{"compound": "SiC(100) slab", "space_group": "No. 51", "system": "t_film = 9.0 Å", "method": "PBEsol", "ionization energy [eV]": 4.4, "observed": "SiC (phase not stated): ionisation energy = 6.46 eV (p-type; sum of electron affinity and band gap)"}